Si dangling bond back-bonded to two Si and one O near the HfSiO4/Si(001) interface, 0.6 Å into the Si from interface 2, the lower (001) face of Si against HfSiO4, total charge 0, reaction: Si-Cl + H2O → Si-OH + HCl by HISS (remark: one path at one site in one model; more than one step, with one saddle converged; not checked against measurements) => energy of the transition state relative to the neutral passivated site alone and H2O in the gas 0.79 eV
an As dangling bond (backed by one Al, one Ga and one In) near the interface of Al2O3 on As-terminated In0.5Ga0.5As(001), 1.1 Å into the In0.5Ga0.5As from interface 1, the upper As-terminated (001) face of In0.5Ga0.5As against Al2O3, total charge 0, reaction: As-H + H2O → As-OH + H2 by DFT-HSE06 (remark: one path at one site in one model; an end point may not be fully relaxed; may include a change elsewhere in the stack; more than one step, with one saddle converged; not checked against measurements) => energy of the transition state relative to the neutral passivated site alone and H2O in the gas 2.02 eV
DB_As (back bonds to two Ga) near the interface between Al2O3 and (001)-oriented GaAs with As termination, 0.7 Å into the GaAs from interface 1, the upper As-terminated (001) face of GaAs against Al2O3, total charge 0, reaction: among the atoms of As-H + H2O, a step that breaks As-H and O-H and forms As-As, Al-O and H-H by r2SCAN+rVV10 (remark: one path at one site in one model; a more direct path may be much lower; not checked against measurements) => energy of the transition state relative to the neutral passivated site alone and H2O in the gas -0.32 eV
a Si dangling bond (backed by three O) near the interface of SiO2 on Si(110), 4.3 Å into the amorphous SiO2 from interface 2, total charge 0, reaction: Si-H + H2O → Si-OH + H2 by DFT-r2SCAN (remark: one path at one site in one model; may include a change elsewhere in the stack; not checked against measurements) => energy of the transition state relative to the neutral passivated site alone and H2O in the gas 1.22 eV, energy of the final state relative to the neutral passivated site alone and H2O in the gas -0.92 eV